First-principles data

Crystal; Space group; Method; Result
GeO8Zr3; P-43m; HSE06; "calculated smallest direct gap 5.80 eV; D_calc 6.12 g cm⁻³"
B6F6N6NiTi; P-3; HSE06; calculated smallest direct gap 1.73 eV